We ran HSE06 on r²SCAN geometries on an O atom (bonded to 3 In; 3.39 Å from the defect) at interstitial H (charge +1; as a hydroxyl; nearest metals In at 2.5 Å, In at 2.7 Å, In at 2.7 Å, Ga at 2.8 Å and Ga at 2.9 Å) in amorphous In-Ga-O with In:Ga = 3:1 (remark: such values missed their lab check; a learned potential made the glass; includes a lasting rearrangement of the glass) and found that its ¹⁷O quadrupole coupling constant (C_Q) is 4.84 MHz.
We ran transition-state theory on optB88-vdW//r²SCAN+rVV10 on trichloro(cyclopentadienyl)hafnium adsorbed on a full inhibitor layer of butanethiol (bound by BuSH → C4H9S* + ½ H2; 5.7 per nm²) on bare Ru(0001) (1.57 nm² cell) (remark: not checked against measurements; with estimated vibrations) and found that its base-10 logarithm of the rate constant for desorption of the intact molecule in s⁻¹ at 150 °C is 11.4 and its base-10 logarithm of the rate constant for desorption of the intact molecule in s⁻¹ at 250 °C is 12.7.
When P21/c HfO2 with 12.5% of the cations replaced by Al, charge-balanced by O vacancies at 3.12% site concentration (epitaxially strained to the (111) plane of the polar phase at 0% biaxial strain, in its own lowest-energy orientation, single Hf28Al4O62 SQS) is calculated with DFT (LDA) (remark: not checked against measurements), the calculated band gap Eg (counting any defect levels) is 3.7 eV.
When the reaction cyclo[CH2CH2CH2CHCH]* → cyclo[CH2CH2CHCHCH]* + H* on Ru/Si-terminated CsCl-type RuSi(110) is calculated with rev-vdW-DF2 (remark: not checked against measurements), the surface reaction energy ΔE, each adsorbate in its own cell is 0.40 eV.
When the post-reaction complex of the ligand exchange NbI5 + AlH3 → NbHI4 + AlH2I in the gas phase (singlet state) is calculated with PW6B95-D3(BJ)//ωB97X-D3(BJ) (remark: not checked against measurements), the H − H(separated reactants) at 298 K is -182.4 kJ mol⁻¹.
When the dissociation of an isolated HfCl3(NH2) molecule into HfCl2(NH2) and Cl⁻ upon capture of a free electron is calculated with ωB97M-V//ωB97X-D3(BJ) (remark: not checked against measurements), the minimum energy thermochemically required for the reaction at 0 K is 1.70 eV.
When H trapped at a vacancy of N in Ti2CN (I4_1/amd, tetragonal) (H coordination: 6 Ti, incl. E_f(V_N) vs. elemental N, H source: H2 gas) is calculated with DFT-r2SCAN (remark: not checked against measurements), the solution energy without ZPE correction is 2.43 eV and the solution energy E_sol including zero-point energy is 2.45 eV.
When Ag at the Σ11 (113)[1-10] symmetric tilt grain boundary in fcc Cu (substituting for Cu, 1.18 solute atoms per nm²) is calculated with DFT-r2SCAN, the minimum Ag-Cu distance is 2.60 angstrom, the QTAIM (Bader) atomic charge of the Ag solute is -0.15 e and the increase in normal expansion over the pure, solute-free grain boundary is 0.04 angstrom.
We ran TASK on oxygen occupying an arsenic lattice site near the interface of Al2O3 on As-terminated In0.5Ga0.5As(001) (4.4 Å into the In0.5Ga0.5As from its upper (001) interface with Al2O3, arsenic-terminated (interface 1)) (remark: one site in one model; shallow levels aren't counted; includes a wider rearrangement of the stack) and found that its equilibrium trap charge state with the Fermi level at Ev of In0.5Ga0.5As is 1 e and its stable charge state for the Fermi level at the In0.5Ga0.5As conduction band minimum is -1 e.
When the gas-phase dissociative electron attachment e⁻ + InMe2(OiPr) → InMe(OiPr)⁻ + CH3 is calculated with r²SCAN-D4//ωB97X-D3(BJ) (remark: not checked against measurements), the minimum energy thermochemically required for the reaction at 0 K is 0.66 eV.
We ran CCSD(T)//PBE0-D3(BJ) on the gas-phase reaction AlMeCl2(OH2) → AlMeCl2 + H2O and found that its bond dissociation enthalpy, ΔH_298 is 96.4 kJ mol⁻¹.
When the initial uptake of MoCl5 after the inhibitor butanal (100 Pa; a full layer wherever it stays) on clean Mo(110) surface versus an a-HfO2 surface with 6.7 OH groups per nm² (gas-phase precursor at a pressure of 10 Pa) is calculated with transition-state theory on r²SCAN+rVV10 (no better than guessing on published processes) (remark: this method missed its lab check on sticking probabilities; first steps on ideal surfaces, not a film's selectivity; one patch of a glass that a learned potential made; this approach missed its lab check on selectivity; uptake on HfO2 is rough; uptake on Mo(110) is rough), the log10 of the ratio of the uptake rate on Mo(110) to that on HfO2 at 250 °C is -0.6.
We ran binary-encounter-Bethe (BEB) theory on Hartree-Fock orbitals with an ωB97M-V threshold on gaseous ReO3Br (name: bromotrioxorhenium) (remark: not checked against measurements; Hartree-Fock's electronic state may differ from DFT's) and found that its electron-impact ionization rate constant (Maxwellian EEDF, Te = 2 eV) is 9.6e-17 m³/s, its electron-impact ionization rate constant (Maxwellian EEDF, Te = 3 eV) is 1.1e-15 m³/s, its electron-impact ionization rate constant (Maxwellian EEDF, Te = 5 eV) is 9.3e-15 m³/s and its electron-impact ionization rate constant (Maxwellian EEDF, Te = 10 eV) is 5.8e-14 m³/s.
When ZnO (space group P63mc) doped with 2.6×10²¹ cm⁻³ La (6.25% of the Zn sublattice) (neutral dopants in a periodic supercell, undoped r2SCAN lattice parameters, without SOC) is calculated with HSE06 on r²SCAN geometries (remark: not checked against measurements), the penetration of the Fermi level into the conduction band of the impurity-free host with as many electrons in a uniform positive background is 1.854 eV.
When gaseous TaF (name: tantalum monofluoride) is calculated with CCSD(T)//ωB97X-D3(BJ) (remark: not checked against measurements; includes a large, rough spin-orbit shift; spin-contaminated), the vertical ionization energy is 7.75 eV, the IE_ad is 7.72 eV, the vertical electron affinity (VEA) is 0.48 eV and the EA_adiab is 0.57 eV.
We ran RPBE//rev-vdW-DF2 on the reaction SiN(CH3)2* → N(CH3)2* + Si* on Si-terminated ZrSi2(021) (axes c < a < b) (remark: not checked against measurements) and found that its surface reaction energy ΔE, each adsorbate in its own cell is 0.05 eV.
When adsorbed MoCl5 on Si(111):H with every surface Si site bearing one H (not dissociated, surface concentration 0.87E14 cm-2) is calculated with r²SCAN+rVV10 (remark: not checked against measurements; the gap nearly closes, so it's sensitive to the cell and method), the adsorption energy, negative when adsorption is favourable is -0.50 eV.
When a Zn atom (bonded to 2 O and 2 H; to 3 O without the defect; 1.61 Å from the defect) at an O vacancy holding two H (charge 0; as two H on metals; the missing O was bonded to 3 Zn; nearest metals Zn at 1.6 Å, Zn at 2.1 Å, Zn at 2.3 Å, Zn at 3.1 Å and In at 3.7 Å) in a-InGaZnO4 (cooling rate 270 K/ps) is calculated with HSE06 on r²SCAN geometries (remark: such values missed their lab check; a learned potential made the glass), the ⁶⁷Zn NQCC (C_Q) is 27.7 MHz.
We ran PBE0-D3(BJ)//ωB97X-D3(BJ) on the dissociative (e,2e) reaction of gas-phase GeFI3 leading to neutral GeFI2 and the I⁺ ion (remark: not checked against measurements) and found that its minimum energy thermochemically required for the reaction at 0 K is 12.76 eV.
We ran transition-state theory on ωB97M-V//r²SCAN+rVV10 with a CCSD(T) cluster correction on the reaction C2H2(g) → C2H2* (addition to dangling bonds; one C atom bonds to the bare site) at a bare Si atom on 4H-SiC(0001) with H on all other sites (H bonded to a neighbouring Si, A = 0.98 nm² per cell) (remark: r2SCAN+rVV10 missed its lab check on barriers) and found that its log10 of the rate in s⁻¹ per unoccupied site for gas-phase reactant at 1 Torr crossing the barrier at 1100 °C is 4.1, its log10 of the rate in s⁻¹ per unoccupied site for gas-phase reactant at 1 Torr crossing the barrier at 1350 °C is 4.2 and its log10 of the rate in s⁻¹ per unoccupied site for gas-phase reactant at 1 Torr crossing the barrier at 1600 °C is 4.3.
We ran r²SCAN+rVV10 on a C atom (bonded to 2 H, O and C; one of 4 alike) of intact adsorbed Si(OEt)4 on clean (0001)-oriented α-Al2O3 surface (θ = 0.73 nm⁻²) and found that its minimum bond distance r_min(C–H) is 1.09 angstrom, its largest bond length d(C–H) is 1.10 angstrom, its C–O bond length is 1.44 angstrom, its r(C-C) is 1.51 angstrom and its vertical position with respect to the top non-H surface atom prior to adsorption is 2.8 angstrom.
We ran rev-vdW-DF2//r²SCAN+rVV10 on the reaction O-Hf(NEtMe)3* + H → O-Hf(NEtMe)2(NMeCHMe)* + H2 (hydrogen abstraction by a radical; following O-H* + Hf(NEtMe)4 → O-Hf(NEtMe)3* + HNEtMe; the grafted Hf is bonded to one O and one OH of the surface) on α-cristobalite SiO2(101) with single silanols (one OH per surface Si) at 4.9 per nm² (1.63 nm² surface cell) (remark: not checked against measurements; no saddle was found) and found that its overall activation energy, largest rise from any state to a later one, with desorption included is 0.05 eV.
When gaseous Sr(C5Me5) (name: (pentamethylcyclopentadienyl)strontium) is calculated with ωB97X-D3(BJ), the Sr(center)–C(ligand) distance is 2.722 angstrom.
We ran rev-vdW-DF2 on the reaction Mo(Cp)* + H* → Mo* + CpH* on Mo/Si-terminated tetragonal MoSi2(110) (remark: the saddle has no imaginary mode on a rigid slab; the saddle is only one stage's, and another may be higher; DFT didn't follow the whole path) and found that its Mo–C distance in the transition state, breaking bond is 3.13 angstrom, its length of the forming C-H bond in the transition state is 1.11 angstrom, its total net Bader charge of the adsorbed species in the TS geometry is -0.31 e and its ZPE correction to the forward barrier is 0.09 eV.